Simulation summary

[PET-OMat-S (machine-learned potential)] TiSSe, nanosheet: mean in-plane Young's modulus of the sheet = 57.53 N/m
[PET-MAD-S 1.6 (machine-learned potential)] Ag2InSn (P3m1), -0.8% biaxial strain in the (0001) plane: energy relative to the unstrained cell = 0.673 meV/atom, mean in-plane stress, positive in tension = -0.650 GPa
[DFT (r2SCAN)] KAu2BN2 (No. 139): density of states within about 0.2 eV of the Fermi level = 0.311 states/eV per atom
[DFT-PBEsol] SbAlPAs (P3m1): volume = 26.7 Å³ per atom
[PET-OMat-S (machine-learned potential)] ordered Mg0.75Zn0.25O (No. 65), -2.4% uniaxial strain along [010]: energy relative to the unstrained cell = 3.491 meV/atom, uniaxial stress, positive in tension = -4.908 GPa
[DFT-PBEsol] MoFeB (No. 189), on the lattice of NbFeB: mean distance to the nearest neighbour = 2.261 Å, mean distance from the Mo site to its 11 nearest neighbours = 2.522 Å
[DFT-PBE] Li4AgI5 (No. 166): density = 4.603 g/cm³, mean distance to the nearest neighbour = 3.023 Å, lattice constant a = 4.287 Å, lattice constant c = 52.36 Å, mean distance from the I site to its 6 nearest neighbours = 3.029 Å
[MACE-MPA-0 (machine-learned potential)] SrCaZrTiO6 (No. 82): volume = 12.9 Å³ per atom
[DFT-PBEsol] VSnSe4 (P2/m): density of states within about 0.2 eV of the Fermi level = 0.560 states/eV per atom, spin polarisation near the Fermi level = 47.99 %, largest spin moment on one atom = 1.040 μB
[DFT (LDA)] ordered Ge0.75Si0.25O2 (No. 5): calculated band gap = 3.48 eV
[PET-OMat-S (machine-learned potential)] CuSnP2 (No. 122): formation energy = -0.03 eV per atom
[DFT (LDA)] AlBN2 (No. 38), at 2 GPa: volume = 9.6 Å³ per atom